{"formula": "BiNbS₂", "sg": "R3m, rhombohedral", "xc": "r2SCAN", "density [g/cc]": 6.93, "energy above the convex hull of competing phases [meV/atom]": 52, "atomization energy per atom [eV per atom]": 4.57, "total density of states (TDOS) at E_F [per eV per atom]": 0.30}
{"formula": "AuRbTe", "sg": "Pmma, orthorhombic", "xc": "r2SCAN", "density [g/cc]": 5.76, "energy above the convex hull of competing phases [meV/atom]": 12, "atomization energy per atom [eV per atom]": 2.92}
{"formula": "Ga₄GeS₄", "sg": "Cc, monoclinic", "xc": "r2SCAN+rVV10", "E_form [eV per atom]": -0.7}
{"formula": "BiRbSe₂", "sg": "R-3m, rhombohedral", "xc": "r2SCAN+rVV10", "V/N [Å³/atom]": 32}